[r2SCAN+U] tetragonal Sr2FeAlO6 [P4/mmm, no. 123]: energy lowering from the trial's own spin structure to the most stable one found, whether collinear or non-collinear = 0.0 meV per magnetic atom, energy gain of noncollinear order at fixed geometry = 0.0 meV per magnetic atom, stabilisation energy of non-collinear magnetic order with respect to the lowest-energy collinear order = 0.0 meV per magnetic atom, energy gain of noncoplanar order over the lowest coplanar or collinear state = 0.0 meV per magnetic atom, EFM − E_min (minimum over collinear and non-collinear orders) = 0.0 meV per magnetic atom, magnetization allowing for noncollinear spins = 0.44 T